Calculated properties

Compound	Case	Theory	Remark	Result
ZrSSe/HfSe2 heterobilayer, ZrSSe top layer (Se-Zr-S from below) offset by 7/12 of the cell's long diagonal from AbC CaB stacking	upper-case anion and lower-case cation sites, lettered from below, strained to a common lattice, AbC AbC located at 1/3	r2SCAN+rVV10	not checked against measurements	stacking energy relative to AbC AbC 28.23 meV per unit cell; interlayer separation measured between the facing planes of atoms 3.283 angstrom; electrostatic potential jump from the vacuum below to the vacuum above 51.4 mV
*MoF5 → *MoF4 + *F on CO*-precovered Mo(110), 10.7 CO* nm⁻²	simulation cell of 1.12 nm² in the surface plane	r2SCAN+rVV10//rev-vdW-DF2	the same calculation in rev-vdW-DF2 missed its lab check on clean surfaces' barriers; any barrier to entering the layer is left out	TS energy vs. gas-phase reactant -1.40 eV